{"compound": "ordered W₀.₅Mo₀.₅", "space_group": "Cmmm", "system": "(010) surface, film thickness 11.1 Å", "method": "DFT (PBEsol)", "work function [eV]": 4.72}
{"compound": "rhombohedral Ba₂BiTaO₆", "system": "neutral barium vacancy (V_Ba), supercell size: 40 atoms, reference: pure elements", "method": "SevenNet-l3i5 (machine-learned potential)", "formation energy [eV]": 5.89}